{"compound": "MgPd2Cd", "space_group": "I4/mmm", "method": "r²SCAN", "ρ_calc [g/cm^3]": 8.89, "cohesive energy E_c [eV per atom]": 3.34, "density of states at the Fermi energy [per eV per atom]": 0.23}
{"compound": "ScVO3", "space_group": "P63mc, #186", "method": "r²SCAN+U+rVV10", "heat of formation [eV per atom]": -3.1}
{"compound": "NaLiZr2S5", "space_group": "C2/m, #12", "method": "r²SCAN+rVV10", "decomposition energy ΔE_d (compound minus competing phases) [meV atom⁻¹]": 63}
{"compound": "Co3S4", "space_group": "P-3m1, #164", "method": "r²SCAN", "ρ_calc [g/cm^3]": 4.81, "decomposition energy ΔE_d (compound minus competing phases) [meV atom⁻¹]": 143, "cohesive energy E_c [eV per atom]": 4.11, "density of states at the Fermi energy [per eV per atom]": 0.34, "observed": "Co3S4 (linnaeite, spinel type, Fd-3m): density = 4.8772 g/cm³ (298 K, X-ray diffraction)"}